monoclinic Sr<sub>2</sub>P<sub>2</sub>O<sub>7</sub> (C2/m), (110) slab, 17.0 Å thick film
functional: HSE12s
remark: doubtful: it includes the strain energy of another functional's geometry
surface formation energy: 0.54 J m⁻²

FrTl2Cl3 (I4/mmm), (100) surface, 7.0 Å film
functional: r²SCAN
surface formation energy: 0.20 J m⁻²

orthorhombic Rb<sub>2</sub>AgNbS<sub>4</sub> (Fddd), (100) slab, 5.8 Å thick film
functional: HSE06
remark: doubtful: it includes the strain energy of another functional's geometry
surface formation energy: 0.88 J m⁻²

PtPbAsO6 (P312), neutral Li interstitial, 27-atom cell
functional: r2SCAN+rVV10
density of states within about 0.4 eV of the Fermi energy: 0.253 states/eV per atom

tetragonal In<sub>6</sub>AlSb<sub>7</sub> (I-4m2), neutral Sb monovacancy (site 4 of 4), 28 atoms/cell
functional: r²SCAN
mean radial shift ⟨Δr⟩ of the defect's first neighbours (negative if inward): -0.232 Å
displacement d<sub>max</sub> of the most displaced host atom: 1.200 Å

monoclinic ScCr<sub>2</sub>Te<sub>4</sub> (C2/m)
functional: r²SCAN
remark: doubtful: it includes the strain energy of another functional's geometry
ΔH<sub>f</sub>: -0.76 eV/atom

orthorhombic La<sub>5</sub>Ru<sub>2</sub>Sn (Fmmm), neutral interstitial O atom, 32 atoms/cell
functional: PBEsol
displacement d<sub>max</sub> of the most displaced host atom: 0.140 Å

Ga3Al3N4As2 (P3m1), Ge substituting for Al (next to 3 N), 1 in 9
functional: r²SCAN
unit-cell parameter a: 3.417 Å
cell length c: 17.25 Å
mean dopant–neighbour distance over the 3 closest atoms: 2.393 Å
per-atom volume change ΔV/V<sub>0</sub>: 2.010 %

tetragonal HfIrAl<sub>5</sub> (P4/mmm), Ti substituting for Hf, sublattice concentration 1/4
functional: r²SCAN
unit-cell parameter a: 4.175 Å
cell length c: 6.684 Å
mean dopant–neighbour distance over the 12 closest atoms: 2.878 Å
per-atom volume change ΔV/V<sub>0</sub>: -0.907 %

trigonal Ba<sub>3</sub>CaSn<sub>2</sub>O<sub>9</sub> (P-3m1), neutral O monovacancy (next to 1 Ca and 1 Sn), 30 atoms/cell
functional: v2-sregTM
density of states within about 0.4 eV of the Fermi energy: 0.631 states/eV per atom

monoclinic Al<sub>5</sub>P<sub>3</sub>As<sub>2</sub> (Cm)
functional: HSE06
ΔH<sub>f</sub>: -0.69 eV/atom

rhombohedral Sb<sub>2</sub>Se<sub>2</sub>Te (R-3m), Fe substituting for Sb, sublattice concentration 1/14
functional: LDA
theoretical electronic gap between occupied and empty levels: 0.057 eV

KLiO (Cmce), (001) surface, 6.4 Å film
functional: HSEsol
ionization potential: 4.50 eV

tetragonal W<sub>2</sub>B (I4/mcm), Ga substituting for B, sublattice concentration 1/8
functional: r²SCAN
substitution energy E<sub>sub</sub>: 2.37 eV

orthorhombic ScTeSe (Cmcm), (010) slab, 21.7 Å thick film
functional: r²SCAN
surface formation energy: 0.53 J m⁻²

Ti<sub>3</sub>RuZn<sub>2</sub>, thin film exposing the (101) face, ~9 Å thick ({310} of the parent cubic lattice)
functional: WC
workfunction: 3.26 eV

tetragonal La<sub>2</sub>MnPt<sub>9</sub> (P4/mmm), neutral Mn-on-Pt antisite defect (site 1 of 4), 24 atoms/cell
functional: WC
density of states within about 0.4 eV of the Fermi energy: 0.600 states/eV per atom
DOS spin polarization near E<sub>F</sub>: 19.89 %
cell spin magnetic moment: 13.28 Bohr magnetons
maximum local spin moment: 3.982 Bohr magnetons

monoclinic Mg<sub>5</sub>Pt<sub>2</sub> (C2/c)
functional: r²SCAN
ΔH<sub>f</sub>: -0.65 eV/atom

tetragonal CdHg<sub>4</sub>Se<sub>5</sub> (I-4)
functional: PBEsol
V/N: 28.9 Å3/atom

rhombohedral Ba<sub>3</sub>SiS<sub>2</sub>O<sub>3</sub> (R3m)
functional: r²SCAN
V/N: 23.6 Å3/atom

Pt<sub>2</sub>In<sub>3</sub>, thin film exposing the (0001) face, thickness ≈ 11 Å
functional: HSE06
theoretical E<sub>g</sub>: 0.00 eV

TiPt5 (Cmmm)
functional: r2SCAN+SOC
ΔH<sub>f</sub>: -0.64 eV/atom

monoclinic TiS<sub>3</sub> (P2<sub>1</sub>/m), Ir substituting for S (site 2 of 3), sublattice concentration 1/24
functional: optB88-vdW
remark: doubtful: the moment doesn't fit the electron count, so bands are partly filled on this k-mesh
cell spin magnetic moment: 0.875 Bohr magnetons
maximum local spin moment: 0.401 Bohr magnetons

monoclinic Hf<sub>2</sub>Nb<sub>3</sub>TiC<sub>6</sub> (C2/m)
functional: PBEsol
Debye temperature Θ<sub>D</sub> from the average sound velocity: 693.4 K

trigonal SnGeSe<sub>2</sub> (P3m1), neutral Ge-on-Sn antisite defect (site 2 of 3), pure-element reservoirs, 36-atom supercell
functional: PBEsol
E<sub>f</sub>: 0.45 eV

monoclinic Pt<sub>4</sub>Ni<sub>3</sub>Al<sub>2</sub> (C2/m), neutral Ni monovacancy (next to 4 Al and 8 Pt), 36 atoms/cell
functional: r²SCAN
mean radial shift ⟨Δr⟩ of the defect's first neighbours (negative if inward): -0.025 Å
displacement d<sub>max</sub> of the most displaced host atom: 0.062 Å

monoclinic CdAs<sub>2</sub> (P2<sub>1</sub>/c), (100) slab, 9.6 Å thick film
functional: HSE12s
ionization potential: 4.54 eV

monoclinic ScPdGa<sub>4</sub> (P2<sub>1</sub>/m), Si substituting for Ga (5-fold site), sublattice concentration 1/16
functional: PBEsol
substitution energy E<sub>sub</sub>: 0.22 eV

PdCu19 (P4/mmm)
functional: r²SCAN
density of states within about 0.4 eV of the Fermi energy: 0.293 states/eV per atom

trigonal MgLaNi<sub>2</sub>Si<sub>2</sub> (P-3m1), neutral La monovacancy, pure-element reservoirs, 24-atom supercell
functional: r²SCAN
E<sub>f</sub>: 4.40 eV

Ba3In2Ge2 (Immm), (010) surface, 10.1 Å film
functional: r²SCAN
surface formation energy: 0.69 J m⁻²

tetragonal MgPtIn (I4mm), (100) slab, 12.1 Å thick film
functional: BEEF-vdW
remark: doubtful: it includes the strain energy of another functional's geometry
surface formation energy: 1.08 J m⁻²